Calculated properties

formula & system & method & Bader charge of Ge (average) [e] & Bader charge of Hf (average) [e] & Bader charge of Zr (average) [e] & Bader charge of O (average) [e] \\
\hline
polar orthorhombic Hf0.5Zr0.5O2 with Ge substituting for 6.25% of the cations & (111)-oriented film at +1% biaxial strain, single Hf15Zr15Ge2O64 special quasirandom structure & r2SCAN+rVV10 & 2.52 & 2.73 & 2.69 & -1.35 \\